{"compound": "•Si≡C3 defect near the interface of SiO2 on polar-face 4H-SiC in model 2", "system": "0.8 Å into the 4H-SiC from interface 1, the Si face, (0001), of 4H-SiC against SiO2", "method": "HSE06 hybrid DFT", "remark": "one site in one model; shallow levels aren't counted", "thermodynamically stable charge state with E_F at the 4H-SiC valence band maximum [e]": 1, "equilibrium charge state at E_F = E_C in 4H-SiC [e]": -1}